Simulation summary

2H-WSe₂ (P63/mmc) doped on the Se site to As/(As + Se) = 6.25% (2.0×10²¹ cm⁻³), periodically doped bulk layered solid, neutral dopants, cell held at the pristine r2SCAN+rVV10 size and shape, no spin-orbit interaction
functional: HSE06 on r²SCAN+rVV10 geometries
remark: not checked against measurements
share of the conduction band edge on As: 0.8 %
spin splitting of the conduction band edge (minority minus majority): 0.016 eV